Q: What does r2SCAN+rVV10 give for TiNiF8 (space group C2/c, #15)?
A: The ρ is 3.68 g/cm3, the formation energy with respect to competing phases is 8 meV atom⁻¹ and the crystal binding energy relative to isolated atoms is 4.32 eV per atom.

Task: estimate the PET-MAD result for a (311) slab of spinel V2MgO4.
Answer: E_ads(H2, molecular) (MLIP energies and geometries) -0.33 eV

Task: estimate the r2SCAN+rVV10 result for MnMg4O5 (space group I4/m, #87).
Answer: effective mass of electrons 0.37 m_e

Q: What does DFT-r2SCAN give for Ir4Co (space group P63/mmc, #194)?
A: The ρ is 20.13 g/cm3, the formation energy with respect to competing phases is 17 meV atom⁻¹, the crystal binding energy relative to isolated atoms is 6.63 eV per atom and the DOS at the Fermi level is 0.88 per eV per atom.

Task: estimate the r2SCANh result for Zn14AgTlS16 (space group P3m1, #156).
Answer: net spin moment 0.00 Bohr magnetons per atom

Q: What does r2SCAN+D4 give for GaSiSe (space group P63mc, #186)?
A: The ρ is 4.22 g/cm3 and the formation energy with respect to competing phases is 3 meV atom⁻¹.

Task: estimate the DFT-HSE06 result for As2S3 (space group Ia-3, #206).
Answer: calculated minimum direct band gap 2.64 eV
Measurements on As2S3 (phase not stated) find a smallest direct gap of 2.8 eV (single crystal, absorption).

Q: What does DFT-r2SCAN give for a (10-17) slab of YKTe2 (space group R-3m, #166)?
A: The E_surf is 0.35 J/m².

Task: estimate the r2SCAN+rVV10 result for Al2RbCs2AsSe3 (space group Pnma, #62).
Answer: modulus of rigidity 12 GPa and Young's modulus E 31 GPa

Q: What does DFT-r2SCAN give for a (111) slab of TiCs3S3 (space group Cmce, #64)?
A: The E_surf is 0.25 J/m².

Task: estimate the DFT-HSE06 result for InAcN2 (space group Pnma, #62).
Answer: calculated minimum direct band gap 1.51 eV and ρ 9.35 g/cm3

Q: What does DFT-HSE06 give for MgLaSrPN4 (space group I-4, #82)?
A: The net spin moment is 0.00 Bohr magnetons per atom.

Task: estimate the DFT-r2SCAN result for Al2La2O (space group Fd-3m, #227).
Answer: bulk elastic modulus 83 GPa

Q: What does DFT-r2SCAN give for a (310) slab of PtBeBr6 (space group C2221, #20) (remark: perhaps lowered by a distortion)?
A: The E_surf is 0.02 J/m².

Q: What does r2SCAN+rVV10 give for the (110) surface of Si2O3Se (space group Cm)?
A: The E_surf is 1.25 J/m².

Q: What does r2SCAN+rVV10 give for Ru3Zr4FeTe4 (space group I-42m, #121)?
A: The bulk elastic modulus is 154 GPa.

Task: estimate the DFT-r2SCAN result for HfAlYCaO6 (space group P-1, #2).
Answer: calculated E_gap 5.48 eV

Task: estimate the DFT-r2SCAN result for ZrBa2O3 (space group Immm, #71).
Answer: volume per atom 19.2 Å3/atom

Task: estimate the GW (G0W0@r2SCAN) result for Be3Zn2MgTe6 (space group I-42d, #122) (start: r²SCAN).
Answer: calculated E_gap 3.30 eV

Task: estimate the DFT-PBEsol result for HgAuTaTi2C2 (space group P2/m, #10).
Answer: formation energy from the elements -0.69 eV per atom

Q: What does r2SCAN+D4 give for YAgThTe4 (space group P2/m)?
A: The ρ is 6.38 g/cm3.

Q: What does DD-RSH-CAM with spin-orbit coupling give for BiLu2O3Cl3 (space group P21/m, #11)?
A: The calculated E_gap is 6.14 eV.

Q: What does DFT-HSE06 give for CdAg2GeO4 (space group I-42m, #121)?
A: The calculated E_gap is 1.27 eV.

Task: estimate the DFT-PBEsol result for orthoferrite FeYO3.
Answer: modulus of rigidity 75 GPa and Young's modulus E 198 GPa

Q: What does DFT-r2SCAN give for AlTaFe2 (space group I4/mmm, #139)?
A: The formation energy from the elements is -0.27 eV per atom.

Q: What does r2SCAN+U give for V7SiO20 (space group P-1, #2)?
A: The bulk elastic modulus is 20 GPa.

Task: estimate the DFT-HSE06 result for GdLiSi2N4 (space group Pc, #7).
Answer: calculated minimum direct band gap 4.64 eV

Q: What does DFT-HSE06 give for SrB4O7 (space group Pmn21)?
A: The HSE06 minimum same-k energy spacing from the lowest conduction band to the next near the conduction band minimum (up to 5 eV) is 0.25 eV.

Q: What does DFT-r2SCAN give for Zn5OF4 (space group I41/amd)?
A: The formation energy from the elements is -1.63 eV per atom.

Task: estimate the DFT-PBEsol result for a (0001) slab of Tc3CO (space group P-3m1, #164).
Answer: E_surf 0.01 J/m²

Task: estimate the DFT-r2SCAN result for Ni3MgB2 (space group P6222, #180).
Answer: bulk elastic modulus 208 GPa

Task: estimate the DFT-r2SCAN result for helium at an interstitial site in Ir2Y4N (space group Fd-3m, #227).
Answer: total magnetic moment of the cell with one extra He atom relative to the pristine cell 1.37 μ_B